{"formula": "reaction Ni(EtCp)2(g) + 5/2 (CH3)3CNH2(g) → Ni(s) + 43/4 C2H4(g) + 5/2 HCN(g)", "xc": "ωB97M(2) with measured sublimation enthalpies", "remark": "the same calculation in ωB97M-V missed its lab check", "heat of reaction at 298 K (ΔH) [eV]": 11.50}